Calculated properties

With r²SCAN+rVV10, we obtain for the (20-21) strontium hafnium selenide surface in P6_3/mmc, hexagonal (remark: perhaps lowered by a distortion) a surface energy of 0.35 J/m2. With r²SCAN+rVV10, we obtain for the (112) surface of MgCuSb in I-4c2 (remark: may be polar) a surface energy of 0.84 J/m2. With r²SCAN, we obtain for the (1-11) KY2BiAl2Ti2O12 surface in P1, triclinic a surface energy of 1.15 J/m2. Calculations on the (110) AgMn2InSe4 surface in I-4, tetragonal with r²SCAN+rVV10 (remark: may be polar) yield a surface energy of 0.61 J/m2. Calculations on the (10-1) surface of Mg3N2 in C2/m with r²SCAN yield a surface energy of 1.26 J/m2. With PBEsol, we obtain for the (001) Mg3Pd6Sn surface in P4/mmm, tetragonal a surface energy of 1.55 J/m2. With r²SCAN, we obtain for the (111) Pb2TeS surface in Pmn2_1, orthorhombic a surface energy of 0.20 J/m2. Calculations on the (110) half-Heusler HfRhBi surface with r²SCAN+rVV10 yield a surface energy of 1.72 J/m2. Calculations on the (110) surface of Ta2Ru4ZnSn in I41/amd with r²SCAN yield a surface energy of 2.48 J/m2. With r²SCAN, we obtain for the (210) CsSnBi surface in Pnma, orthorhombic a surface energy of 0.15 J/m2. With r²SCAN, we obtain for the (10-1) LaLu(BO3)2 surface in P2_1/m, monoclinic a surface energy of 0.81 J/m2. With r²SCAN, we obtain for the (010) surface of Li3BeGeP3 in Cm a surface energy of 0.60 J/m2. Calculations on the (121) NaBaBr3 surface in Pnma, orthorhombic (same facet, different termination) with r²SCAN yield a surface energy of 0.25 J/m2. Calculations on the (110) surface of Pb4Sn2TaSbO13 in P21 with r²SCAN (remark: may be polar) yield a surface energy of 1.01 J/m2. With r²SCAN+rVV10, we obtain for the (130) Te3Se3 surface in Cm, monoclinic a surface energy of 0.14 J/m2. Calculations on the (101) MgZrSb surface in Pnma, orthorhombic with r²SCAN yield a surface energy of 0.69 J/m2. Calculations on the (30-31) surface of ErNi6Si4 in P-6m2 (no spin) with r²SCAN yield a surface energy of 1.88 J/m2. Calculations on the (10-17) erbium orthoborate surface in R-3c, rhombohedral with r²SCAN (remark: perhaps lowered by a distortion) yield a surface energy of 1.10 J/m2. With r²SCAN, we obtain for the (131) surface of InGa2AlBi2Sb2 in Fmm2 a surface energy of 0.50 J/m2. Calculations on the (11-21) vanadium monoselenide surface in P6_3/mmc, hexagonal with r²SCAN (remark: may be polar) yield a surface energy of 1.38 J/m2. Calculations on the (110) Cu9Zn2Si2 surface in I-43m, cubic with r²SCAN yield a surface energy of 1.32 J/m2. Calculations on the (100) LiNbGa2 surface in P4/mmm, tetragonal with r²SCAN yield a surface energy of 1.39 J/m2. Calculations on the (0001) KSc3Te4 surface in R-3m, rhombohedral with r²SCAN yield a surface energy of 0.44 J/m2. Calculations on the (102) ZnGa2SnAs4 surface in I-4, tetragonal with r²SCAN yield a surface energy of 0.70 J/m2. Calculations on the (0001) MgBe3GeN4 surface in P3m1, trigonal with r²SCAN (remark: may be polar) yield a surface energy of 1.24 J/m2. With r²SCAN, we obtain for the (010) surface of Pt3Pb2Sb in Cmcm a surface energy of 0.68 J/m2. Calculations on the (201) CdZn3Sb8 surface in C2, monoclinic with r²SCAN yield a surface energy of 0.40 J/m2. With r²SCAN, we obtain for the (112) KNbSi2O7 surface in P4bm, tetragonal (remark: may be polar) a surface energy of 1.26 J/m2. With PBEsol, we obtain for the (102) ReRuAl surface in P4mm, tetragonal a surface energy of 2.88 J/m2. Calculations on the (110) surface of Cu4Si5S8 in I-4 with r²SCAN yield a surface energy of 0.20 J/m2. With r²SCAN, we obtain for the (012) KBa3O2 surface in Pmmn, orthorhombic a surface energy of 0.19 J/m2. With r²SCAN+D4, we obtain for the (0001) surface of Hg9Sc2Ge4F24 in P-3 a surface energy of 0.27 J/m2.